Calculated properties

According to LDA on r²SCAN+rVV10 geometries, a substrate-free ZrO<sub>2</sub> film 6 cation layers thick, cut parallel to the (100) plane of the antipolar Pbca crystal (indexed on a 10.1 × 5.3 × 5.1 Å cell, with 4 H2O taken up on each face per 27 Å² cell) (remark: the same calculation in r2SCAN+rVV10 missed its lab check) has a surface energy (mean of both faces, relative to the crystal and free H2O at 0 K) of -1.76 J/m² and an energy change from the bare film (per H2O taken up, negative if favorable) of -1.551 eV.
According to PBEsol on r²SCAN+rVV10 geometries, a free-standing (111) film of 5 cation layers cut from polar orthorhombic (Pca21) Hf0.5Zr0.5O2 (polar axis c, Hf and Zr in alternate planes, at -3% biaxial strain, with 1 × (OH⁻ added on the positive face and H⁺ added on the negative face) per 43 Å² cell) (remark: not checked against measurements) has a surface energy (mean of both faces, relative to the equally strained crystal and free H2O at 0 K) of 0.77 J/m², an energy relative to the bulk monoclinic (P21/c) phase without strain and free H2O at 0 K of 332.4 meV per cation and an energy of the equally strained crystal that it was cut from relative to the bulk monoclinic (P21/c) phase without strain of 126.6 meV per cation.
At the r²SCAN on r²SCAN+rVV10 geometries level, a polar o-phase (Pca21) HfO<sub>2</sub> (001) film with 2 layers of metal ions and vacuum on both sides (polar axis c, with 2 H2O taken up on each face and 1 × (H⁺ taken off on the positive face and H⁺ added on the negative face) per 26 Å² cell) (remark: not checked against measurements) shows a surface energy (mean of both faces, relative to the crystal and free H2O at 0 K) of -0.22 J/m², an energy relative to the bulk monoclinic (P21/c) phase and free H2O at 0 K of -116.0 meV per cation and an energy of the crystal that it was cut from relative to the bulk monoclinic (P21/c) phase of 61.7 meV per cation.